Simulation summary

compound  space group  system  theory  remark  result
AgCu4Ir  P3m1  +3% [11-20] uniaxial strain, lateral dimensions fixed  DFT (PBEsol)  doubtful: the average over energy may be far from the value at the Fermi level itself, and can even change the other way  DOS near EF (about ±0.2 eV) 0.552 states/eV per atom
Zr2CuSb3  P-4m2  -  DFT (r2SCAN)  -  DOS near EF (about ±0.2 eV) 0.496 states/eV per atom; shear modulus (VRH average) 48.90 GPa; polycrystalline Young's modulus (Hill) 125.7 GPa; stiffness matrix element C11 156.3 GPa; stiffness matrix element C12 70.34 GPa; stiffness matrix element C13 65.09 GPa